r2SCAN+U gives FeRhO3 (P63/mmc) a volume of 10.7 Å³/atom.